Simulation summary

Calculations on the homogeneous gas-phase protolytic reaction between Sn(CH3)4 and HCl producing Sn(CH3)3Cl and CH4 with ωB97X-D3(BJ) yield an activation entropy at 298 K and 1 bar (from separated reactants, singlet path) of -132.0 J/(mol K) and a zero-point contribution to the activation enthalpy (from separated reactants, singlet path) of 2.3 kJ/mol.
With ωB97X-D3(BJ), we obtain for the ligand redistribution SiHCl(CH3)2(g) + BH3(g) → SiH2ClCH3(g) + BH2CH3(g) an activation entropy at 298 K and 1 bar (from separated reactants, singlet path) of -161.5 J/(mol K) and a zero-point contribution to the activation enthalpy (from separated reactants, singlet path) of 19.7 kJ/mol.
With ωB97X-D3(BJ), we obtain for the gas-phase protolysis Ir(Me-amd)(CO)2 + HCOOH → Ir(HCOO)(CO)2 + HMe-amd (HMe-amd: N,N'-dimethylacetamidine, Me-amd: N,N'-dimethylacetamidinate) an activation entropy at 298 K and 1 bar (from separated reactants, singlet path) of -197.3 J/(mol K) and a zero-point contribution to the activation enthalpy (from separated reactants, singlet path) of 3.0 kJ/mol.
With ωB97X-D3(BJ), we obtain for the gas-phase protolysis BClI2 + HI → BI3 + HCl an activation entropy at 298 K and 1 bar (from separated reactants, singlet path) of -146.6 J/(mol K) and a zero-point contribution to the activation enthalpy (from separated reactants, singlet path) of -3.6 kJ/mol.
Calculations on the homogeneous gas-phase protolytic reaction between WOF4 and CH3CH2OH producing WO(CH3CH2O)F3 and HF with ωB97X-D3(BJ) yield an activation entropy at 298 K and 1 bar (from separated reactants, singlet path) of -166.2 J/(mol K) and a zero-point contribution to the activation enthalpy (from separated reactants, singlet path) of -4.5 kJ/mol.
With ωB97X-D3(BJ), we obtain for the homogeneous gas-phase protolytic reaction between NbCl2F3 and HCl producing NbCl3F2 and HF an activation entropy at 298 K and 1 bar (from separated reactants, singlet path) of -150.9 J/(mol K) and a zero-point contribution to the activation enthalpy (from separated reactants, singlet path) of 1.0 kJ/mol.
Calculations on the homogeneous gas-phase protolytic reaction between RuF5 and CH3CH2OH producing Ru(CH3CH2O)F4 and HF with ωB97X-D3(BJ) yield an activation entropy at 298 K and 1 bar (from separated reactants, quartet path) of -174.4 J/(mol K) and a zero-point contribution to the activation enthalpy (from separated reactants, quartet path) of -1.2 kJ/mol.
Calculations on the gas-phase ligand exchange SiBr4 + SiCl4 → SiBr3Cl + SiBrCl3 with ωB97X-D3(BJ) yield an activation entropy at 298 K and 1 bar (from separated reactants, singlet path) of -161.4 J/(mol K) and a zero-point contribution to the activation enthalpy (from separated reactants, singlet path) of 0.6 kJ/mol.